We ran transition-state theory on r2SCAN+rVV10 (no better than guessing on published processes) on the initial uptake of tetrakis(dimethylamido)hafnium after the inhibitor (dimethylamino)trimethylsilane (100 Pa; a layer with a one-molecule gap in each cell wherever it stays) on bare W(110) versus AlN(0001), with NH2 on three in four of the top Al atoms and NH3 on the rest (precursor at 10 Pa) (remark: this method missed its lab check on sticking probabilities; first steps on ideal surfaces, not a film's selectivity; this approach missed its lab check on selectivity; uptake on W(110) may be too high) and found that its log10 of the uptake rate on W(110) over that on AlN (150 °C) is 8.2, its log10 of the uptake rate on W(110) over that on AlN (250 °C) is 8.2 and its log10 of the uptake rate on W(110) over that on AlN (350 °C) is 8.2.